Crystal  Space group  Theory  Remark  Result
UMoC2  Pnma  r²SCAN  -  formation energy from the elements -0.38 eV/atom
CsAuO  Cmcm  HSE  -  computed electronic band gap 2.37 eV
MgAlCrO4 spinel  Imma, No. 74  r2SCAN+U  -  mass per unit volume 4.08 g/cm³; energy relative to the most stable decomposition products 31 meV atom⁻¹
TiV4SiSb2  I4/mcm, No. 140  r²SCAN  -  magnetic moment 0.00 μB per atom
Cu(AsF6)F  Imma, No. 74  r²SCAN  -  mass per unit volume 3.58 g/cm³; E_coh 3.56 eV/atom
inverse perovskite lithium barium fluoride  -  DD-r2SCANH with spin-orbit coupling  -  DD-r²SCANH direct–fundamental gap difference Eg,dir − Eg 0.00 eV
distrontium rhodate  I4/mmm, No. 139  r²SCAN  the magnetic order is undecided  maximum local magnetic moment 0.60 μB; net magnetization 0.14 T; magnitude of the spin polarisation P at the Fermi energy 91 %; energy of the lowest non-ferromagnetic order relative to the ferromagnetic state 0.0 meV per magnetic atom
Na2Mn2GaO4F  R-3m, No. 166  r2SCAN+U  -  maximum local magnetic moment 3.90 μB; net magnetization 0.00 T; energy of the lowest non-ferromagnetic order relative to the ferromagnetic state -195.8 meV per magnetic atom